lithium niobate in R3c, LiNbO₃-type phase, under pure shear stress on (0001) along [1̄100] / r²SCAN / linear-elastic shear modulus: 59 GPa
molybdenum disilicide in I4/mmm, C11b-type structure, fully relaxed shear deformation in the (013)[100] system / r²SCAN / linear-elastic shear modulus: 210 GPa
zirconium diboride in P6/mmm, AlB₂-type phase, under pure shear stress on (101̄0) along [1̄21̄0] / r²SCAN / linear-elastic shear modulus: 260 GPa
purple plague in Fm3̄m, CaF2-type, under pure shear stress on (001) along [100] / r²SCAN / linear-elastic shear modulus: 55 GPa
Si in Fd-3m, in shear on (111) along [11-2], other stresses relaxed / r²SCAN / linear-elastic shear modulus: 61 GPa
copper in Fm3̄m, sheared along [100] on (001), cell otherwise free to relax / r²SCAN / linear-elastic shear modulus: 92 GPa
gold in Fm3̄m, sheared along [112̄] on (111), cell otherwise free to relax / r²SCAN / linear-elastic shear modulus: 12.5 GPa
hafnium oxide in P2₁/c, baddeleyite-type, a < b < c setting, β = 100°, relaxed (pure) shear on the (110)[001̄] slip system / r²SCAN / linear-elastic shear modulus: 93 GPa
magnesium oxide in Fm3̄m, sheared along [100] on (001), cell otherwise free to relax / r²SCAN / linear-elastic shear modulus: 159 GPa
gallium arsenide in F4̄3m, sheared along [11̄0] on (110), cell otherwise free to relax / r²SCAN / linear-elastic shear modulus: 33 GPa
germanium in Fd3̄m, sheared along [110] on (001), cell otherwise free to relax / r²SCAN / linear-elastic shear modulus: 67 GPa
tungsten in Im3̄m, sheared along [11̄0] on (110), cell otherwise free to relax / r²SCAN / linear-elastic shear modulus: 183 GPa